r2SCAN+rVV10 predicts that a surface Ru atom (bonded to H and 9 Ru, and to C and B of the adsorbate; 0.1 Å above the adsorbate-free surface's top heavy atom; one of 3 alike) beside intact adsorbed BMe3 on adsorbate-free Ru (0001) facet (adsorbed at an areal density of 0.99/nm²) has a bond length d(Ru-H) of 1.88 Å, a smallest bonded Ru–Ru distance of 2.61 Å, a longest Ru–Ru bond length of 2.75 Å, a length of the Ru-C bond to the adsorbed species of 2.38 Å and a length of the Ru-B bond to the adsorbed species of 2.53 Å.